{"formula": "isolated neutral Se–Nb diatomic system", "case": "lowest electronic state found, spin-unrestricted", "xc": "scalar-relativistic r²SCAN", "Nα − Nβ at R = 0.7 Å": 1, "Nα − Nβ at R = 0.8 Å": 1, "Nα − Nβ at R = 0.9 Å": 1, "Nα − Nβ at R = 1 Å": 1, "Nα − Nβ at R = 1.1 Å": 1, "Nα − Nβ at R = 1.2 Å": 3}
{"formula": "amorphous In-Ga-Zn oxide (In:Ga:Zn = 5:1:3)", "case": "Ga atom (bonded to 4 O; 2.73 Å from the defect) at an O vacancy holding two H (charge 0; as two H on metals; the missing O was bonded to 2 In and 1 Zn; nearest metals In at 2.1 Å, In at 2.1 Å, Zn at 2.2 Å, In at 3.2 Å and Zn at 3.2 Å)", "xc": "HSE06 on r²SCAN geometries", "remark": "such values missed their lab check; a learned potential made the glass", "⁷¹Ga QCC (C_Q) [MHz]": 15.6}
{"formula": "a free-standing (011) film of 8 cation layers cut from monoclinic (P21/c) ZrO2", "case": "with 1 H2O taken up on each face per 38 Å² cell", "xc": "r²SCAN+rVV10", "remark": "this method missed its lab check", "specific surface energy (mean of both faces, relative to the crystal and free H2O at 0 K) [J/m²]": 0.9, "mean H2O uptake energy per molecule, relative to the adsorbate-free film (negative if downhill) [eV]": -2.215}
{"formula": "non-crystalline In–Ga–Zn oxide with [In]:[Ga]:[Zn] = 10:1:1", "case": "O atom (bonded to 4 In at 2.15 to 2.26 Å), defect-free, quenched sample 4", "xc": "HSE06 on r²SCAN geometries", "remark": "such values missed their lab check; a learned potential made the glass", "¹⁷O C_Q [MHz]": 2.26}
{"formula": "the reaction CH3C(CH3)NH* → CH3C(CH3)N* + H* on Co/Si-terminated CoSi(100)", "xc": "harmonic transition-state theory on RPBE//rev-vdW-DF2", "log10 of the forward rate constant in s⁻¹ at 200 °C": 5.0, "log10 of the forward rate constant in s⁻¹ at 300 °C": 6.7, "log10 of the forward rate constant in s⁻¹ at 400 °C": 7.9, "log10(k_rev/s⁻¹) at 300 °C, per site at unit coverages": 3.3, "log10 of the reactive uptake coefficient per gas-surface collision at T = 300 °C": -6.9}
{"formula": "interstitial H at the C54-TiSi2(001)/Ti-terminated TiN(111) coincidence interface", "case": "one solute atom per 1.38 nm², matched at 7:19 surface cells, rotated by 4.2°, TiN strained by -3.1% and -3.6%, with a the shortest axis and c the longest", "xc": "r²SCAN", "remark": "not checked against measurements; an idealized interface, with no sites tried inside the TiN; may not be fully relaxed; the host has moments that may be an artifact; the interface was relaxed in a higher electronic state; the conductor would break within itself first", "free-surface segregation energy from an interstitial site in bulk TiSi2 (negative if bound), solute on the TiN fracture surface [eV]": -1.85}
{"formula": "gaseous SbH", "case": "name: antimony monohydride", "xc": "ωB97M-V//ωB97X-D3(BJ)", "remark": "not checked against measurements", "vertical ionization potential [eV]": 8.57, "adiabatic ionization energy [eV]": 8.58, "vertical electron affinity [eV]": 1.25, "EA (adiabatic) [eV]": 1.26, "first VDE of the corresponding monoanion [eV]": 1.25}
{"formula": "SiO2 on (001)-oriented Si", "case": "Si atom (bonded to 2 O at 1.62 to 1.63 Å and 2 Si at 2.40 to 2.43 Å; 1.4 Å from the defect's centre; 0.1 Å into the amorphous SiO2 from the interface) at an O vacancy (charge 0; 1.4 Å into the amorphous SiO2 from the interface) in a stack", "xc": "r²SCAN ΔSCF on HSE06 geometries", "remark": "atoms' shifts narrowly missed their lab check; one small model of the interface; the frozen core made Si's shifts 12% too large in test molecules; includes this model's interface dipole", "Si 2p core-level shift relative to the mean binding energy inside defect-free Si [eV]": 1.90}
{"formula": "a-GaZnO (Ga:Zn = 1:2)", "case": "Zn atom (bonded to 5 O; 2.64 Å from the defect) at interstitial H (charge +1; as a hydroxyl; nearest metals Ga at 2.4 Å, Zn at 2.5 Å, Zn at 2.6 Å, Ga at 2.8 Å and Zn at 3.1 Å)", "xc": "r²SCAN", "remark": "not checked against measurements; a learned potential made the glass; without the cell's charged background, about 0.2 eV higher per unit of positive charge; with the core hole its sign may differ", "Zn 1s binding energy shift in the initial-state approximation, relative to the Zn mean in the pristine film [eV]": 0.32, "ΔEB(Zn 1s, initial state) with respect to the same site in the defect-free cell [eV]": 0.52}
{"formula": "MoO2NCl* dissociation to MoO2Cl* and N* on β-Mo2N(001) (Mo/N termination)", "xc": "harmonic transition-state theory on optB88-vdW//rev-vdW-DF2", "remark": "the same calculation in rev-vdW-DF2 missed its lab check on barriers", "log10 of the forward rate constant in s⁻¹ at 200 °C": 4.4, "log10 of the forward rate constant in s⁻¹ at 300 °C": 5.9, "log10 of the forward rate constant in s⁻¹ at 400 °C": 7.0, "log10(k_rev/s⁻¹) at 300 °C, per site at unit coverages": 2.9}
{"formula": "Si(100)-(2×1) surface made up of H–Si–Si–NH2 dimers with all NH2 groups on one side of the row", "case": "band of the antisymmetric N-H stretch of NH2 bonded to Si (3 modes per cell) at the reacting site before the step N-H* + SiMe3(NMe2) → N-SiMe3* + HNMe2, 1.2 nm² cell", "xc": "GGA-PBEsol", "mean length of the bonds involved in the stretch [Å]": 1.024}
{"formula": "reaction TiBr* + H* → Ti* + HBr* on Si-terminated C49-TiSi2(021) (axes a < c < b)", "xc": "optB88-vdW//rev-vdW-DF2", "remark": "this method puts whole depositions too far uphill", "energy of reaction with all species adsorbed separately [eV]": 2.41}
{"formula": "silylation channel of the gas-phase Nb(CH3)3Cl2 + SiH4 reaction leading to Nb(SiH3)(CH3)3Cl + HCl", "xc": "PW6B95-D3(BJ)//ωB97X-D3(BJ)", "remark": "not checked against measurements", "molar reaction enthalpy ΔrH at T = 298 K [kJ mol⁻¹]": 155.7}
{"formula": "C54 TiSi2(001) / Si-terminated fluorite NiSi2(111) junction", "case": "listed from the bottom up, matched at 7:12 surface cells, strained by up to 2.5%, each crystal's close-packed rows turned from the last one's by 18°, with a the shortest axis and c the longest", "xc": "r²SCAN", "remark": "an idealized interface", "interlayer spacing (between the lower TiSi2 and the upper NiSi2) [Å]": 2.07, "shortest Si-Si distance (between the lower TiSi2 and the upper NiSi2) [Å]": 2.31, "minimum interatomic distance d_min(Si–Ni) from the lower TiSi2 slab to the upper NiSi2 slab [Å]": 2.60, "minimum interatomic distance d_min(Ti–Si) from the lower TiSi2 slab to the upper NiSi2 slab [Å]": 2.45, "minimum interatomic distance d_min(Ti–Ni) from the lower TiSi2 slab to the upper NiSi2 slab [Å]": 2.90}
{"formula": "low-density amorphous InGaZnO4 (5.53 g/cm³)", "case": "Ga atom (neighbours O at 1.83, 1.84, 1.86 and 1.90 Å; nearest metal Zn at 3.02 Å; 4.4 Å from the defect) at an O vacancy (charge +1; the missing O was bonded to 2 Ga and 2 Zn; nearest metals Zn at 1.8 Å, Ga at 2.1 Å, Ga at 2.4 Å, Zn at 2.6 Å and Ga at 3.1 Å)", "xc": "LAK on r²SCAN geometries", "remark": "not checked against measurements; a learned potential made the glass; the isotropic part lacks core polarization; this form is never the stable one in HSE06", "a_iso for ⁶⁹Ga [MHz]": 32.8, "principal value of A(⁶⁹Ga) with the smallest magnitude [MHz]": 29.6, "⁶⁹Ga HFC tensor principal value of intermediate magnitude [MHz]": 29.8, "⁶⁹Ga hyperfine coupling Azz (largest-magnitude principal value) [MHz]": 39.0}
{"formula": "vanadium on W's site beside O on Se's site in free-standing monolayer 2H-WSe2", "xc": "r²SCAN+rVV10", "remark": "such values missed their lab check", "trap level Et − Ev (0/-1) [eV]": 0.57, "trap depth Ec − Et (0/-1) [eV]": 1.13, "position of the 0/-1 defect transition level relative to E_vac [eV]": -4.78}
{"formula": "Si–H bond scission by HF2⁻(aq) in the Si(OSiH3)2(SiH3)–H cluster representing the native oxide of Si", "case": "3 further explicit waters, etchant at 1 mol/L, associative path", "xc": "PBE0-D3(BJ)/SMD//B3LYP-D4", "remark": "this method missed its lab check; the change with temperature is unreliable; a lower path may exist", "log10(k_Eyring/s⁻¹) per bond at 80 °C with 1 mol/L etchant": -4.4}
{"formula": "bare (0001)-oriented ruthenium surface", "case": "C atom (in CH3; bonded to 3 H, and to 2 Ru of the surface) of the adsorbed product of the step AlMe3 → AlMe2* + Me*, coverage 0.99 per nm²", "xc": "r²SCAN on r²SCAN+rVV10 geometries", "remark": "the product may have lower forms", "initial-state Bader charge of C (no core hole) [e]": -0.38, "Bader charge on core-ionised C, counting the hole's positive charge [e]": -1.12, "change in adsorbate Bader electron population from the ground state to the core-hole state (overestimates electron transfer)": 0.72}
{"formula": "tetragonal (P42/nmc) phase of HfO2 doped with Mg on 3.12% of cation sites, with 1.56% of the O sites vacant for charge compensation", "case": "stress-free, one quasi-random Hf31MgO63 cell", "xc": "r²SCAN+rVV10", "remark": "the tetragonal cell is distorted, and is tetragonal only on average", "crystal density [g/cm3]": 10.339}
{"formula": "Pt_6 on clean Ti-terminated TiN(111)", "case": "lowest form found, unreacted with the surface", "xc": "GGA-PBEsol", "remark": "the same calculation in r2SCAN+rVV10 missed its lab check; a larger cell may hold a lower, longer shape; the program warned about an electronic state; the slab's magnetism may be an artefact", "mean adsorption energy per atom relative to free atoms (positive = exothermic) [eV]": 7.54}
{"formula": "self-trapped-hole peroxide state (q = +2) in a-In-Ga-Zn-O with In:Ga:Zn = 3:1:1", "xc": "HSE06 (relaxed in HSE06)", "remark": "a learned potential made the glass; not checked against measurements, and a related check on crystals missed", "standard deviation over sites at the top of the valence band of the effective correlation energy U [eV]": 0.35}
{"formula": "interstitial Ca atom in amorphous hydrogenated silicon carbonitride, a-SiCN:H, containing 39 at.% H", "case": "Fermi level at mid-gap", "xc": "r²SCAN", "remark": "not checked against measurements; the glass is a bond-switching model; no lower charge was tried", "equilibrium charge state [e]": 0.00}
{"formula": "θ-CuAl2 grain boundary (asymmetric, 61°, planes (-5 5 -2)/(-1 1 1))", "xc": "r²SCAN + Landauer transport", "remark": "this method missed its lab check on pure metals' clean boundaries", "resistance-area product [fΩ m²]": 0.491, "⟨R⟩ for electrons impinging from the (-5 5 -2) grain [%]": 30.8, "⟨R⟩ for electrons impinging from the (-1 1 1) grain [%]": 32.9, "Landauer–Büttiker conductance per unit area [×10¹⁵ S/m²]": 0.6479}
{"formula": "the reaction PH3* → PH2* + H* on Al-terminated RuAl(100)", "xc": "rev-vdW-DF2", "remark": "not checked against measurements", "energy of reaction with all species adsorbed separately [eV]": -0.50}
{"formula": "hydrogenated amorphous silicon, with 10% H (modelled as H12Si108)", "case": "reaction Si-Si + H2 → Si-H + H-Si of one molecule with one Si-Si bond, at one 2.37 Å bond picked for a low transition state, with the attacked Si bonded to 4 Si, and the leaving Si to 4 Si at angles of 84°, 121° and 131° to the bond", "xc": "r²SCAN+rVV10", "remark": "this method missed its lab check on reaction energies; a learned potential made the glass; some cells of the glass have a lower form", "reaction free energy ΔG (T = 25 °C, p = 1 bar for each gas) [eV]": 0.69, "reaction free energy ΔG (T = 400 °C, p = 1 bar for each gas) [eV]": 1.18, "reaction free energy ΔG (T = 900 °C, p = 1 bar for each gas) [eV]": 1.82}
{"formula": "rutile SnO2", "sg": "P42/mnm", "case": "vacancy on Sn's site, charge -4, no free-carrier scattering, 1e20 defects/cm³, averaged over directions", "xc": "HSE06 (partly with r²SCAN force constants) + T-matrix and Boltzmann transport", "remark": "the same calculation in r2SCAN missed its lab check on dopants that give free carriers; the defect's scattering is probably a little low; the change in the bonds probably reaches beyond the atoms calculated; a lower structure may have been missed; this charge state may not be the stable one", "reduction in lattice thermal conductivity at room temperature [%]": 48, "additional thermal resistivity at room temperature [m K/kW]": 19}
{"formula": "hexagonal ZrCuGa", "sg": "P6_3/mmc, no. 194", "xc": "r²SCAN with spin–orbit coupling", "remark": "not checked against measurements; the lattice has imaginary phonons at 295 K in one or more functionals", "Sharvin conductance per unit area through the (0001) plane [×10¹⁵ S/m²]": 0.701, "Sharvin conductance per unit area through the (10-10) plane [×10¹⁵ S/m²]": 0.615, "Sharvin conductance per unit area through the (11-20) plane [×10¹⁵ S/m²]": 0.632, "Sharvin conductance per unit area through the (10-11) plane [×10¹⁵ S/m²]": 0.689, "average Sharvin conductance per unit area over all plane orientations [×10¹⁵ S/m²]": 0.689}
{"formula": "an isolated pair of neutral Ni and Re atoms", "case": "lowest electronic state found, classical scattering by the repulsive part of the potential, Ni striking Re at rest, by laboratory energy", "xc": "scalar-relativistic r²SCAN", "remark": "not checked against measurements", "nuclear stopping cross section per target atom at a projectile energy of 132 eV [eV Å²]": 193, "nuclear stopping cross section per target atom at a projectile energy of 395 eV [eV Å²]": 384, "nuclear stopping cross section per target atom at a projectile energy of 1315 eV [eV Å²]": 753, "nuclear stopping cross section per target atom at a projectile energy of 3946 eV [eV Å²]": 1280}
{"formula": "a-InZnO (In:Zn = 1:5)", "case": "O atom (bonded to 2 In and 2 Zn; 2.96 Å from the defect) at interstitial H (charge +1; as a hydroxyl; nearest metals Zn at 2.4 Å, In at 2.8 Å, Zn at 2.8 Å, Zn at 2.8 Å and In at 2.9 Å)", "xc": "r²SCAN", "remark": "such values missed their lab check; a learned potential made the glass; includes a lasting rearrangement of the glass", "¹⁷O C_Q [MHz]": 1.24, "EFG tensor asymmetry": 0.14}
{"formula": "bimolecular gas-phase exchange TaI5 + Si2H6 → TaHI4 + SiH3SiH2I", "xc": "transition-state theory with Eckart tunneling on ωB97M-V//ωB97X-D3(BJ)", "remark": "not checked against measurements", "log10 of the ratio of reaction rate to collision rate at 100 °C in the high-pressure limit": -13.5, "log10 of the ratio of reaction rate to collision rate at 200 °C in the high-pressure limit": -11.8, "log10 of the ratio of reaction rate to collision rate at 300 °C in the high-pressure limit": -10.7, "log10 of the ratio of reaction rate to collision rate at 400 °C in the high-pressure limit": -9.9}
{"formula": "an O vacancy in amorphous In-Ga-Zn oxide (In:Ga:Zn = 1:2:1)", "case": "mean over samples", "xc": "r²SCAN", "remark": "a learned potential made the glass; not checked against measurements; the RPA puts such levels lower in energy", "energy separation EC − ET for the +2/0 transition between the lowest-energy sites of the two charge states [eV]": -0.29}
{"formula": "bare (-111)-oriented monoclinic HfO2 surface", "case": "one impact of a neutral 50 eV Ar atom, incident along the normal, aimed at a point 0.1 Å from the highest atom, which is O, on a line that passes 0.10 Å from O at the top and 1.82 Å from Hf 0.9 Å below the top, slab at 0 K", "xc": "r²SCAN+rVV10 on r²SCAN geometries", "remark": "not checked against measurements; one trajectory, not a mean", "permanent energy change of the relaxed substrate and any sputtered or scattered species at rest, referenced to the unbombarded substrate and free projectile [eV]": 1.42}